DFT results

rhombohedral KNbO3 (R3m), electrons; r2SCAN with spin–orbit coupling; Seebeck coefficient at 900 K and a carrier concentration of 1e+18 cm⁻³: -773 uV/K; Seebeck coefficient at 900 K and a carrier concentration of 1e+19 cm⁻³: -575 uV/K; Seebeck coefficient at 900 K and a carrier concentration of 1e+20 cm⁻³: -378 uV/K; Seebeck coefficient at 900 K and a carrier concentration of 1e+21 cm⁻³: -193 uV/K
rubidium peroxide (Immm, #71), positive charge carriers (holes); r2SCAN with spin–orbit coupling; Seebeck coefficient at 900 K and a carrier concentration of 1e+18 cm⁻³: 789 uV/K; Seebeck coefficient at 900 K and a carrier concentration of 1e+19 cm⁻³: 591 uV/K; Seebeck coefficient at 900 K and a carrier concentration of 1e+20 cm⁻³: 394 uV/K; Seebeck coefficient at 900 K and a carrier concentration of 1e+21 cm⁻³: 206 uV/K
BeHgTe2 (I-42d, #122), positive charge carriers (holes); r2SCAN with spin–orbit coupling; Seebeck coefficient at 900 K and a carrier concentration of 1e+18 cm⁻³: 600 uV/K; Seebeck coefficient at 900 K and a carrier concentration of 1e+19 cm⁻³: 408 uV/K; Seebeck coefficient at 900 K and a carrier concentration of 1e+20 cm⁻³: 220 uV/K; Seebeck coefficient at 900 K and a carrier concentration of 1e+21 cm⁻³: 86 uV/K
RbScO2 (R-3m), holes; r2SCAN with spin–orbit coupling; Seebeck coefficient at 900 K and a carrier concentration of 1e+18 cm⁻³: 880 uV/K; Seebeck coefficient at 900 K and a carrier concentration of 1e+19 cm⁻³: 682 uV/K; Seebeck coefficient at 900 K and a carrier concentration of 1e+20 cm⁻³: 484 uV/K; Seebeck coefficient at 900 K and a carrier concentration of 1e+21 cm⁻³: 286 uV/K
SmMgGa (P-62m), electrons; HSE06; Seebeck coefficient at 900 K and a carrier concentration of 1e+18 cm⁻³: -31 uV/K; Seebeck coefficient at 900 K and a carrier concentration of 1e+19 cm⁻³: -31 uV/K; Seebeck coefficient at 900 K and a carrier concentration of 1e+20 cm⁻³: -36 uV/K; Seebeck coefficient at 900 K and a carrier concentration of 1e+21 cm⁻³: -56 uV/K
Cu2SiTe2Se (Cmc2_1, #36), positive charge carriers (holes); r2SCAN with spin–orbit coupling (remark: The undoped crystal's own electrons and holes change the coefficient by 10 μV/K or more up to 10¹⁹ per cm³ at 600 K and up to 10²⁰ at 900 K, and the second set's often at heavier doping and lower temperature too. Those values, of which some even have their sign reversed, hang on the gap, and on giving electrons and holes the same relaxation time. r2SCAN usually makes a gap too narrow. HSE06 gives these bands a gap of 0.94 eV); Seebeck coefficient at 900 K and a carrier concentration of 1e+18 cm⁻³: -54 uV/K; Seebeck coefficient at 900 K and a carrier concentration of 1e+19 cm⁻³: 77 uV/K; Seebeck coefficient at 900 K and a carrier concentration of 1e+20 cm⁻³: 291 uV/K; Seebeck coefficient at 900 K and a carrier concentration of 1e+21 cm⁻³: 131 uV/K
CoAsS (Pmn21), electrons; HSE06 with spin–orbit coupling; Seebeck coefficient at 900 K and a carrier concentration of 1e+18 cm⁻³: -153 uV/K; Seebeck coefficient at 900 K and a carrier concentration of 1e+19 cm⁻³: -514 uV/K; Seebeck coefficient at 900 K and a carrier concentration of 1e+20 cm⁻³: -343 uV/K; Seebeck coefficient at 900 K and a carrier concentration of 1e+21 cm⁻³: -190 uV/K
rubidium hexafluorobromate (R-3m, #166), electrons as charge carriers; r2SCAN with spin–orbit coupling (remark: The electrons are so heavy that they may hop rather than move in bands, which the calculation assumes); Seebeck coefficient at 900 K and a carrier concentration of 1e+18 cm⁻³: -831 uV/K; Seebeck coefficient at 900 K and a carrier concentration of 1e+19 cm⁻³: -633 uV/K; Seebeck coefficient at 900 K and a carrier concentration of 1e+20 cm⁻³: -434 uV/K; Seebeck coefficient at 900 K and a carrier concentration of 1e+21 cm⁻³: -232 uV/K
ZnP (Pbca, #61), positive charge carriers (holes); HSE06 with spin–orbit coupling; Seebeck coefficient at 900 K and a carrier concentration of 1e+18 cm⁻³: 595 uV/K; Seebeck coefficient at 900 K and a carrier concentration of 1e+19 cm⁻³: 398 uV/K; Seebeck coefficient at 900 K and a carrier concentration of 1e+20 cm⁻³: 208 uV/K; Seebeck coefficient at 900 K and a carrier concentration of 1e+21 cm⁻³: 73 uV/K
As5Te7I (Cm, #8), positive charge carriers (holes); r2SCAN with spin–orbit coupling (remark: The undoped crystal's own electrons and holes change the coefficient by 10 μV/K or more up to 10¹⁹ per cm³ at 600 K and up to 10²⁰ at 900 K, and the second set's often at heavier doping and lower temperature too. Those values, of which some even have their sign reversed, hang on the gap, and on giving electrons and holes the same relaxation time. r2SCAN usually makes a gap too narrow. HSE06 gives these bands a gap of 0.57 eV); Seebeck coefficient at 900 K and a carrier concentration of 1e+18 cm⁻³: -155 uV/K; Seebeck coefficient at 900 K and a carrier concentration of 1e+19 cm⁻³: -97 uV/K; Seebeck coefficient at 900 K and a carrier concentration of 1e+20 cm⁻³: 208 uV/K; Seebeck coefficient at 900 K and a carrier concentration of 1e+21 cm⁻³: 101 uV/K
CuSmBaS3 (Cmcm, #63), electrons as charge carriers; r2SCAN with spin–orbit coupling; Seebeck coefficient at 900 K and a carrier concentration of 1e+18 cm⁻³: -583 uV/K; Seebeck coefficient at 900 K and a carrier concentration of 1e+19 cm⁻³: -386 uV/K; Seebeck coefficient at 900 K and a carrier concentration of 1e+20 cm⁻³: -197 uV/K; Seebeck coefficient at 900 K and a carrier concentration of 1e+21 cm⁻³: -62 uV/K
Ba7PdB6O18 (R-3, #148), electrons as charge carriers; r2SCAN with spin–orbit coupling (remark: The electrons are so heavy that they may hop rather than move in bands, which the calculation assumes); Seebeck coefficient at 900 K and a carrier concentration of 1e+18 cm⁻³: -774 uV/K; Seebeck coefficient at 900 K and a carrier concentration of 1e+19 cm⁻³: -584 uV/K; Seebeck coefficient at 900 K and a carrier concentration of 1e+20 cm⁻³: -385 uV/K; Seebeck coefficient at 900 K and a carrier concentration of 1e+21 cm⁻³: -177 uV/K
ammonium trifluoroberyllate (P2_1/c, #14), electrons as charge carriers; r2SCAN with spin–orbit coupling; Seebeck coefficient at 900 K and a carrier concentration of 1e+18 cm⁻³: -574 uV/K; Seebeck coefficient at 900 K and a carrier concentration of 1e+19 cm⁻³: -376 uV/K; Seebeck coefficient at 900 K and a carrier concentration of 1e+20 cm⁻³: -188 uV/K
LaRbO2 (R-3m, #166), positive charge carriers (holes); r2SCAN with spin–orbit coupling; Seebeck coefficient at 900 K and a carrier concentration of 1e+18 cm⁻³: 863 uV/K; Seebeck coefficient at 900 K and a carrier concentration of 1e+19 cm⁻³: 665 uV/K; Seebeck coefficient at 900 K and a carrier concentration of 1e+20 cm⁻³: 467 uV/K; Seebeck coefficient at 900 K and a carrier concentration of 1e+21 cm⁻³: 272 uV/K
V2MoO8 (Cmm2), holes; HSE06 with spin–orbit coupling; Seebeck coefficient at 900 K and a carrier concentration of 1e+18 cm⁻³: 770 uV/K; Seebeck coefficient at 900 K and a carrier concentration of 1e+19 cm⁻³: 572 uV/K; Seebeck coefficient at 900 K and a carrier concentration of 1e+20 cm⁻³: 374 uV/K; Seebeck coefficient at 900 K and a carrier concentration of 1e+21 cm⁻³: 180 uV/K
Cd2SrAs2 (P-3m1, #164), electrons as charge carriers; HSE06 with spin–orbit coupling; Seebeck coefficient at 900 K and a carrier concentration of 1e+18 cm⁻³: -407 uV/K; Seebeck coefficient at 900 K and a carrier concentration of 1e+19 cm⁻³: -238 uV/K; Seebeck coefficient at 900 K and a carrier concentration of 1e+20 cm⁻³: -121 uV/K
AuInO2 (R-3m), electrons; HSE06 with spin–orbit coupling; Seebeck coefficient at 900 K and a carrier concentration of 1e+18 cm⁻³: -409 uV/K; Seebeck coefficient at 900 K and a carrier concentration of 1e+19 cm⁻³: -332 uV/K; Seebeck coefficient at 900 K and a carrier concentration of 1e+20 cm⁻³: -153 uV/K
spinel zinc indium sulfide, electrons as charge carriers; r2SCAN with spin–orbit coupling; Seebeck coefficient at 900 K and a carrier concentration of 1e+18 cm⁻³: -507 uV/K; Seebeck coefficient at 900 K and a carrier concentration of 1e+19 cm⁻³: -324 uV/K; Seebeck coefficient at 900 K and a carrier concentration of 1e+20 cm⁻³: -197 uV/K
Mg2CaF6 (C2/m, #12), electrons as charge carriers; r2SCAN with spin–orbit coupling; Seebeck coefficient at 900 K and a carrier concentration of 1e+18 cm⁻³: -568 uV/K; Seebeck coefficient at 900 K and a carrier concentration of 1e+19 cm⁻³: -371 uV/K; Seebeck coefficient at 900 K and a carrier concentration of 1e+20 cm⁻³: -184 uV/K
In2TeS5 (P1, #1), electrons as charge carriers; HSE06 with spin–orbit coupling; Seebeck coefficient at 900 K and a carrier concentration of 1e+18 cm⁻³: -694 uV/K; Seebeck coefficient at 900 K and a carrier concentration of 1e+19 cm⁻³: -496 uV/K; Seebeck coefficient at 900 K and a carrier concentration of 1e+20 cm⁻³: -301 uV/K; Seebeck coefficient at 900 K and a carrier concentration of 1e+21 cm⁻³: -121 uV/K
Al2CaTe4 (P4/nbm, #125), electrons as charge carriers; HSE06 with spin–orbit coupling; Seebeck coefficient at 900 K and a carrier concentration of 1e+18 cm⁻³: -522 uV/K; Seebeck coefficient at 900 K and a carrier concentration of 1e+19 cm⁻³: -329 uV/K; Seebeck coefficient at 900 K and a carrier concentration of 1e+20 cm⁻³: -164 uV/K
Ba3AsN (C2/m), holes; r2SCAN with spin–orbit coupling; Seebeck coefficient at 900 K and a carrier concentration of 1e+18 cm⁻³: 590 uV/K; Seebeck coefficient at 900 K and a carrier concentration of 1e+19 cm⁻³: 399 uV/K; Seebeck coefficient at 900 K and a carrier concentration of 1e+20 cm⁻³: 229 uV/K; Seebeck coefficient at 900 K and a carrier concentration of 1e+21 cm⁻³: 132 uV/K
Sr2PN3 (Cmce, #64), electrons as charge carriers; HSE06 with spin–orbit coupling; Seebeck coefficient at 900 K and a carrier concentration of 1e+18 cm⁻³: -639 uV/K; Seebeck coefficient at 900 K and a carrier concentration of 1e+19 cm⁻³: -442 uV/K; Seebeck coefficient at 900 K and a carrier concentration of 1e+20 cm⁻³: -255 uV/K; Seebeck coefficient at 900 K and a carrier concentration of 1e+21 cm⁻³: -101 uV/K
GaSr2GeN (P2_1/m, #11), positive charge carriers (holes); r2SCAN with spin–orbit coupling (remark: The undoped crystal's own electrons and holes change the coefficient by 10 μV/K or more up to 10¹⁸ per cm³ at 300 K, up to 10¹⁹ at 600 K and up to 10²⁰ at 900 K, and the second set's often at heavier doping and lower temperature too. Those values hang on the gap, and on giving electrons and holes the same relaxation time. r2SCAN usually makes a gap too narrow. HSE06 gives these bands a gap of 0.50 eV); Seebeck coefficient at 900 K and a carrier concentration of 1e+18 cm⁻³: 108 uV/K; Seebeck coefficient at 900 K and a carrier concentration of 1e+19 cm⁻³: 133 uV/K; Seebeck coefficient at 900 K and a carrier concentration of 1e+20 cm⁻³: 175 uV/K; Seebeck coefficient at 900 K and a carrier concentration of 1e+21 cm⁻³: 53 uV/K